DFT results

Calculations on VTaC in R3m, rhombohedral with mBEEF yield a density of states within about 0.2 eV of the Fermi level of 0.725 states/eV per atom, a mean Fermi velocity of 2.742 10⁵ m/s, a Drude plasma energy (mean over directions) of 3.327 eV, a Drude plasma energy (in the basal plane) of 3.188 eV, a Drude plasma energy (along c) of 3.589 eV and a resistivity times mean free path, ρλ (mean over directions) of 13.53 10⁻¹⁶ Ω m².
Calculations on zinc tantalate in Imm2, orthorhombic with DFT-HSE06 yield a calculated band gap of 4.47 eV. Experimentally, ZnTa2O6 (Pbcn) has a band gap of 4.36 eV.
Calculations on Gd₃GaO in Pm-3m, cubic (-1.2% uniaxial strain along [001]) with DFT-PBEsol (remark: not the ground state) yield a lowest optical phonon at the zone centre (negative if imaginary) of 95.27 cm⁻¹.
With MACE-MPA-0 (machine-learned potential), we obtain for Cs₃AuBr₂ in I4/mmm, tetragonal (remark: without LO-TO splitting) a highest zone-center phonon frequency of 76 cm-1.